Calculated properties

When an O atom (neighbours Zn at 1.99 Å (which has 5 O), In at 2.03 Å (5 O), In at 2.05 Å (5 O); 1.57 Å from the defect) at an O vacancy (charge +1; the missing O was bonded to 3 In and 1 Ga; nearest metals In at 2.0 Å, In at 2.1 Å, In at 2.4 Å, Ga at 2.4 Å and Ga at 2.9 Å) in non-crystalline InGaZnO4 is calculated with HSE06 on r2SCAN geometries (remark: not checked against measurements; a learned potential made the glass; this form is never the stable one in HSE06), the A_iso(¹⁷O) is -59.4 MHz, the smallest-magnitude principal value of the ¹⁷O hyperfine tensor is -48.2 MHz, the ¹⁷O hyperfine coupling Ayy (intermediate-magnitude principal value) is -48.6 MHz and the principal ¹⁷O hyperfine coupling constant of largest magnitude is -81.5 MHz.